Q: What does r2SCAN+rVV10 give for the band of the antisymmetric Si-H stretch of SiH3 bonded to N (one mode per cell) at the reacting site after the step N-H* + SiH3(NiPr2) → N-SiH3* + HNiPr2 on (0001)-oriented β-Si₃N₄ with 6.0 NH₂ and 6.0 NH surface species per nm² (1.5 nm² cell) (remark: not checked against measurements; the product may have lower forms)?
A: The infrared band strength per cell for out-of-plane polarisation is 0.5 km/mol.

Q: What does RPBE//rev-vdW-DF2 give for the reaction SiH3CH3* → SiH2CH3* + H* on Si-terminated CoSi2(111)?
A: The transition-state energy relative to the gas-phase reactant is 0.68 eV.